Calculated properties

Task: estimate the LAK on r2SCAN geometries result for a Zn atom (bonded to 5 O at 1.97 to 2.45 Å) in amorphous In-Ga-Zn oxide (In:Ga:Zn = 1:1:2) (defect-free, quenched sample 7) (remark: such values missed their lab check; a learned potential made the glass).
Answer: C_Q (e²qQ/h) of ⁶⁷Zn 17.3 MHz

Task: estimate the rev-vdW-DF2//r2SCAN+rVV10 result for the reaction O-H* + MgCp2 → O-Mg(C5H5)* + CpH (first ligand exchange) on hydroxylated monoclinic HfO2(001), with 7.6 bridging OH per nm² (1.06 nm² cell) (remark: not checked against measurements).
Answer: adsorption energy before reaction (negative if bound) -0.92 eV, reaction energy from separated reactants to separated products -1.04 eV, energy of the separated products relative to the separated reactants, at the best site found -1.78 eV, reaction energy from separated reactants to adsorbed products, before desorption -1.45 eV and E_des of the gaseous product 0.42 eV

Task: estimate the DD-r2SCAN result for vanadium (V, which isn't a vacancy) on Si's site in 4H-SiC (P63mc) (in its lowest form at each charge) (remark: not checked against measurements).
Answer: lowest principal value of the force dipole tensor at defect charge q = -1, Fermi level at the top of the valence band (positive when it dilates the crystal) 9.0 eV, intermediate principal value of the elastic dipole tensor (positive = expansive) for charge state -1, Fermi level at the VBM 9.0 eV and P_max(q = -1, EF = E_VBM), largest eigenvalue of the elastic dipole tensor (positive = expansion) 9.8 eV

Q: What does LAK on r2SCAN geometries give for an O atom (bonded to 3 In and 1 Ga at 1.96 to 2.25 Å) in amorphous mixed oxide of indium, gallium and zinc in the atomic proportions 3:2:1 (defect-free, quenched sample 4) (remark: such values missed their lab check; a learned potential made the glass)?
A: The C_Q (e²qQ/h) of ¹⁷O is 3.73 MHz.